[DFT-r2SCAN] amorphous gallium zinc oxide with an atomic Ga:Zn ratio of 5:1, O atom (bonded to 3 Ga; 2.81 Å from the defect) at interstitial H (charge -1; as H on metal; nearest metals Ga at 1.6 Å, Ga at 2.1 Å, Ga at 3.0 Å, Ga at 3.1 Å and Zn at 3.3 Å) (remark: not checked against measurements; a learned potential made the glass; usually not the lowest form at this charge; includes a lasting rearrangement of the glass; without the cell's charged background, about 0.2 eV higher per unit of positive charge; with the core hole its sign may differ): initial-state O 1s binding-energy shift (relative to its element's mean in the defect-free film) = 0.48 eV, initial-state O 1s binding-energy shift (relative to the same atom without the defect) = -0.05 eV
[r2SCAN+rVV10] N on S's site beside N on S's site in the same plane in free-standing monolayer 2H-WS2 (remark: such values missed their lab check): transition level above valence band (-1/-2) = 2.05 eV, transition level below conduction band (-1/-2) = -0.07 eV, transition level relative to the vacuum level (-1/-2) = -3.90 eV
[detailed balance with unit sticking on rev-vdW-DF2] SiBr3Cl adsorbed on Si-terminated ZrSi2(021) (axes c < a < b) (remark: this method missed its lab check on binding energies): log10 of the desorption rate constant in s⁻¹ (200 °C) = 12.4, log10 of the desorption rate constant in s⁻¹ (300 °C) = 13.1, log10 of the desorption rate constant in s⁻¹ (400 °C) = 13.6
[PBEsol (partly with r2SCAN force constants) + T-matrix and Boltzmann transport] cubic diamond (carbon), F_C defect, uncharged, spin moment 1 μ_B per defect, 1e20 defects per cm³ (remark: the same calculation in r2SCAN missed its lab check; leaves out scattering by the defect's spin or reorientation; from a small supercell, whose images affect the defect strongly): lattice thermal conductivity at 200 K = 1210 W/(m K), lattice thermal conductivity at 400 K = 502 W/(m K), lattice thermal conductivity at 600 K = 418 W/(m K)
[DFT-r2SCAN] amorphous InGaZnO4 (cooled at 270 K/ps), O atom (neighbours Ga at 1.86 Å (which has 5 O), In at 2.16 Å (6 O), In at 2.22 Å (5 O); 2.62 Å from the defect) at interstitial H (charge -1; as H on metal; nearest metals Zn at 1.6 Å, In at 2.1 Å, Ga at 2.3 Å, Ga at 2.9 Å and Ga at 3.0 Å) (remark: such values missed their lab check; a learned potential made the glass; usually not the lowest form at this charge): quadrupole coupling C_Q of ¹⁷O = 4.99 MHz, field-gradient asymmetry η = 0.63
[G0W0 from r2SCAN + r2SCAN+rVV10 relaxation energies] 2H-tungsten(IV) selenide, Er_W defect (remark: a charge may not be stable; not converged with the cell's size; not checked against measurements; 4f levels left out): transition level above valence band (-2/-3) = 1.45 eV
[harmonic transition-state theory on optB88-vdW//rev-vdW-DF2] the reaction Co(tmeda)Cl* + Al(CH3)3Cl* → Co(tmeda)(CH3)Cl* + Al(CH3)2Cl* on Al/Co-terminated CoAl(110), tmeda: tetramethylethylenediamine (remark: the same calculation in rev-vdW-DF2 missed its lab check on barriers; only an estimate, as no saddle converged): log10 of the backward rate constant in s⁻¹ (300 °C, per site at unit coverages) = 6.2
[non-spin-polarized r2SCAN+rVV10//rev-vdW-DF2] H-transfer step from adsorbed CH3NHC to the W(110) surface, CH3NHC* → CH3NC* + H* (remark: the same calculation in rev-vdW-DF2 missed its lab check; these minima needn't be the lowest): forward barrier from the local minimum just before the transition state = 1.138 eV, reverse barrier from the local minimum just after the transition state = 1.742 eV